Simulation summary

* ScLu2YO6 in R3, No. 146: HSEsol (remark: doubtful: it includes the strain energy of another functional's geometry) ΔH_mix relative to YSc3O6 (R3) and YLu3O6 (R3) 6.143 meV/atom